crystal  space group  system  method  result
Sc2AlGa3N6  Cm  1.5 GPa  DFT-HSE06  theoretical E_gap 3.2 eV
hexagonal diamond silicon  -  +0.5% [1-100] uniaxial strain  SCC-DFTB (tight binding)  lowest zone-centre optic mode frequency (negative when imaginary) 125.4 cm^-1